Calculated properties

monoclinic PdAu4Cu3Sn4 (space group #12), uniaxial strain ∥ [010]: -0.8% by GGA-PBE → longest distance from Cu to its first shell of neighbours 2.952 Å, mean transverse strain 0.331 %
orthorhombic LiNi3Cu3Sn (space group #38) by r²SCAN → longest distance from Cu to its first shell of neighbours 2.723 Å
orthorhombic CuGaCd (space group #47), -2.25% biaxial strain parallel to (001) by GGA-PBEsol → longest distance from Cu to its first shell of neighbours 2.711 Å
orthorhombic Pt3NiCu8 (space group #47), uniaxial strain ∥ [100]: +0.75% by GGA-PBEsol → longest distance from Cu to its first shell of neighbours 2.608 Å, mean transverse strain -0.306 %